Simulation summary

crystal & system & theory & widest angle at ruthenium between Ru–C and Ru–P bonds [deg] \\
\hline
gaseous Ru(CO)3(PF3) & name: tricarbonyl(trifluorophosphine)ruthenium & ωB97X-D3(BJ) & 130 \\